First-principles data

Compound, Space group, System, Theory, Remark, Result, experiment
Ga₄BPAs₄, "Imm2, No. 44", "+2% equibiaxial strain in (100), other strain components zero", PBE0, -, calculated lowest direct bandgap 1.641 eV, -
Cu3IrCd8, Pm-3m, -, HSE06, -, K0 60 GPa, -
V₈Ge, "I4/mmm, No. 139", -, r2SCAN, -, formation energy from the elements -0.1 eV per atom, -
Ni₂AgCuIn₈, "P422, No. 89", -, r2SCAN, -, unit-cell parameter a 6.644 Å; unit cell dimension c 5.334 Å; ρ 8.513 g/cm3; mean nearest-neighbour distance 2.697 Å, -
Fe5Si, C2/m, no spin, PBEsol, -, calculated energy band gap 0.0 eV, -
C₂₀H₁₄N₂, "P1̄, No. 2", at 2 GPa, r2SCAN+D3(BJ), -, effective mass of electrons 2.30 m0, -
AgGaS₂, "R3̄m, No. 166", with the lattice vectors of AgInS₂, HISS+SOC, -, calculated lowest direct bandgap 1.227 eV, unstrained AgGaS2 (I-42d): band gap = 2.7 eV
KHg₂PSe₄, "I222, No. 23", -, PBEsol, -, atomic volume 27 Å3/atom, -
La3RuPb, Pm-3m, on the lattice of La3RuSn, SOGGA, -, isotropic Poisson ratio (VRH) 0.298; vL (polycrystal) 3.564 km s⁻¹; transverse wave speed cT in a polycrystalline solid 1.911 km s⁻¹; Debye characteristic temperature from elastic data 203.4 K, -
Hf₄Ag₃AuCu₁₆, "P4̄3m, No. 215", -, r2SCAN, -, electronic density of states near the Fermi level (within about 0.4 eV) 0.416 states/eV per atom, -
AgYF₄, "P4/mmm, No. 123", with the lattice vectors of AgSbF₄, r2SCAN, doubtful, harmonic mean of the directional hole effective masses 7.998 m0, -
Cu₂Ga₄AsPSe₄, "C222, No. 21", -, HSE06, doubtful: it includes the strain energy of another functional's geometry, formation energy from the elements -0.6 eV per atom, -
TiV₅Mo₂, "I4/mmm, No. 139", -, optB88-vdW, -, electronic density of states near the Fermi level (within about 0.2 eV) 1.610 states/eV per atom, -
GeZrO₃, "R3m, No. 160", -, PBEsol, -, single-crystal elastic constant C33 108.2 GPa; single-crystal elastic constant C44 35.56 GPa; isotropic Poisson ratio (VRH) 0.343; vL (polycrystal) 5.856 km s⁻¹; transverse wave speed cT in a polycrystalline solid 2.863 km s⁻¹; Debye characteristic temperature from elastic data 395.5 K, -
parawollastonite-type CdSiO₃, -, -1% strain applied along the [010] axis, PBEsol, doubtful, harmonic mean of the directional hole effective masses 5.033 m0, -
Ni9In2GaN3, P-3m1, -, PET-OMat-S (machine-learned potential), -, K0 178 GPa, -